Simulation summary

CdSiN2 (P3m1) by PBEsol -> E_form -0.2 eV per atom
TaWCN (P3m1) by PBE -> average DOS within approximately ±0.4 eV of the Fermi level 0.254 states/eV per atom
IrPtCo2Si4 (Pm), 1:1 superlattice by PBEsol -> average DOS within approximately ±0.4 eV of the Fermi level 0.353 states/eV per atom
MgZnPI (Pm), 1 + 1 superlattice by PBEsol (remark: doubtful) -> hole effective mass (harmonic mean over directions) 0.346 m₀
ordered Ru2ZnSn0.5Ge0.5 (P4/mmm), 2:2 superlattice by optB88-vdW -> E_form 0.1 eV per atom
ordered SrZr0.5Ti0.5O3 (P4/mmm), 1:1 superlattice by GW (G0W0 from PBE) -> theoretical bandgap 3.5 eV
RuPtNi2Si4 (Pm), 2:2 superlattice by PBE (remark: doubtful: the average over energy may be far from the value at the Fermi level itself, and can even change the other way) -> average DOS within approximately ±0.4 eV of the Fermi level 0.328 states/eV per atom
FeBr2, sheet, two layers, turned 180°, Br over Br by r2SCAN+rVV10 -> average DOS within approximately ±0.2 eV of the Fermi level 0.835 states/eV per atom, spin polarisation of the electronic states near the Fermi level -100 %, highest spin magnetic moment among all atomic sites 3.579 Bohr magnetons, bilayer E_bind per unit area 0.137 J/m^2
ScTlSeS (P2/m), 1:1 superlattice by PET-OMat-S (machine-learned potential) -> Voigt–Reuss–Hill shear modulus 26.33 GPa, E_VRH 66.37 GPa, Poisson's ratio (Voigt–Reuss–Hill average) 0.260, vL (polycrystal) 3.697 km/s, aggregate shear-wave velocity VS 2.104 km/s, Debye temperature from elastic constants 237.7 K
InI (Cmcm) by PBEsol -> average electron effective mass 0.19 m₀
MoTe2, sheet, two layers, parallel, Te over a hollow by rev-vdW-DF2 (remark: doubtful) -> electron affinity 4.0 eV
TiMo2RuC2 (Imm2) by r2SCAN -> average volume per atom 12 Å^3/atom
ordered Sn0.5Ge0.5S (Cm) by HSE06 -> theoretical bandgap 0.5 eV
ZrTi (P-6m2), 1 + 1 superlattice by PET-MAD-S 1.6 (machine-learned potential) -> average volume per atom 21 Å^3/atom
Al2Ga2PAs2Sb (Amm2), 1 + 1 superlattice by PBEsol (remark: doubtful: the gap is so narrow that the bands may be inverted) -> hole effective mass (harmonic mean over directions) 0.106 m₀
Cd2Hg2S3Se (Amm2), 1 + 1 superlattice by r2SCAN -> average electron effective mass 0.05 m₀